First-principles data

At the r²SCAN level, normal spinel MgAl₂O₄ shows a compression modulus of 201 GPa. In the lab, it shows a bulk modulus of 203.1 GPa (spinel). According to r²SCAN, LaPtAl₄ (space group #51) has a ΔHf of -0.70 eV atom⁻¹. At the r2SCAN+DMFT at 600 K with a fixed double counting level, DyCo₁₂B₆ (space group #166) (remark: with mostly assumed scattering) shows an electronic contribution to the thermal conductivity of the paramagnetic phase at 600 K (DMFT) of 20.9 W m⁻¹ K⁻¹. At the r²SCAN level, Bi₂Ta₃S₆ (space group #193) shows a compression modulus of 76 GPa. At the r²SCAN level, SrPtSn₃ (space group #107) (wavelength: 827, thickness: 10) shows a CIE 1976 colour parameter b* of -1, a chroma in the L*a*b* color space of 1, a solar absorptance of a flat surface of 41 %, a visible light transmittance of a film 10 nm thick of 21 %, a width of the photon-energy range with indefinite permittivity of 0.00 eV and a variation of reflectance R with polarisation at 827 nm of 10 points. According to r2SCAN+rVV10, a (001)-oriented surface of Ba₃PbCl₄F₄ (space group #99) has a γ_surf of 0.33 J/m2. According to r²SCAN, YRhGa₃Ge (space group #107) has a ΔHf of -0.66 eV atom⁻¹. At the r²SCAN level, HgCd4S5 (space group I-4m2) shows a modulus of rigidity of 17 GPa and a modulus of elasticity in tension of 45 GPa. According to r2SCAN+rVV10, Ti3GaO (space group Pm-3m) (remark: the magnetic order is undecided) has a largest atomic magnetic moment of 0.54 μ_B, a magnetization of 0.47 T, a magnitude of the spin polarization at the Fermi level of 22 % and an energy of the lowest non-ferromagnetic order relative to the ferromagnetic state of 7 meV per magnetic atom. At the r2SCAN+rVV10 with the gap of HSE06, with independent particles level, Ba₅Bi₂O₂ (space group #46) shows a k (film, λ = 633 nm) of 0.59 and an optical constant n of the film at a wavelength of 633 nm of 3.34. According to HSE, Cs₂TiO₃ (space group #63) has a total magnetic moment per atom of 0.00 Bohr magnetons per atom. According to r2SCAN+U+rVV10, ilmenite-type ZnTiO₃ has a total magnetic moment per atom of 0.00 Bohr magnetons per atom.